First-principles data

| compound | symmetry | system | functional | remark | computed band gap [eV] |
|---|---|---|---|---|---|
| PbSn2Te3 | Immm | (100) surface, 11.2 Å film | HSE06 | doubtful | 0.2 |